low-cristobalite SiO2(101) (single-silanol coverage: 4.9 nm⁻²), band of the Si-O stretch of OH bonded to Si (mixed with the motion of the slab's own bonds; one mode per cell) at the reacting site after the step O-HfCl3* + NH3 → O-HfCl2(NH2)* + HCl (earlier: HfCl4 binds at O-H and loses Cl as HCl), simulation cell of 1.6 nm²; PBEsol (remark: not checked against measurements; the product may have lower forms); infrared intensity (per cell, field normal to the surface): 33 km/mol
β-Si3N4(0001) (NH2: 6.0 nm⁻², NH: 6.0 nm⁻²), band of the rock of NH2 bonded to Hf and Si (mixed with the twist of NH2 bonded to Hf and Si; one mode per cell) at the reacting site before the step N-HfCl3* + NH3 → N-HfCl2(NH2)* + HCl (earlier: HfCl4 binds at N-H and loses Cl as HCl), simulation cell of 1.5 nm²; PBEsol (remark: not checked against measurements; less sure, as it couples to atoms that were held); infrared intensity (per cell, field normal to the surface): 15 km/mol
hydroxylated monoclinic HfO2(001) (bridging OH density 7.6 nm⁻²), band of the O-H stretch of hydrogen-bonded OH bonded to two Hf (the lower in wavenumber of 2 such; one mode per cell) at the reacting site after the step O-H* + SiMe3(NMe2) → O-SiMe3* + HNMe2, simulation cell of 1.1 nm²; PBEsol (remark: not checked against measurements; the product may have lower forms); infrared intensity (per cell, field normal to the surface): 5.5 km/mol
bare Si(001)-2×1, band of the bend of SiH bonded to two Cl and Ge (the higher in wavenumber of 2 such; one mode per cell) at the reacting site after the step SiH2Cl2(g) → SiHCl2* + H* (at the two atoms of one dimer (bare Si and bare Ge)), simulation cell of 2.4 nm²; rev-vdW-DF2 (remark: not checked against measurements; the product may have lower forms); infrared intensity (per cell, field normal to the surface): 0.7 km/mol